With r²SCAN molecular dynamics, we obtain for one impact of a neutral 25 eV F atom on bare W(110) (incident along the normal, on a line that passes 0.87 Å from W at the top and 0.84 Å from W 2.1 Å below the top, slab at 0 K) (remark: one trajectory, not a mean) a greatest depth of the F (below the host's highest atom, negative above it) of -0.68 Å, a closest approach of the projectile to any W atom of 1.30 Å and a greatest recoil energy of any of the slab's W atoms of 4.43 eV.
Calculations on one impact of a neutral 25 eV F atom on clean Cu(111) (incidence: normal, aim offset: 0.1 Å from the highest Cu, impact parameters: 0.10 Å (Cu, top) and 1.36 Å (Cu, 2.1 Å below top), slab: 0 K) with r²SCAN molecular dynamics (remark: the pseudopotentials make the closest collision's repulsion too low; one trajectory, not a mean) yield a greatest depth of the F (below the host's highest atom, negative above it) of -1.01 Å, a closest approach of the projectile to any Cu atom of 1.08 Å and a greatest recoil energy of any of the slab's Cu atoms of 18.31 eV.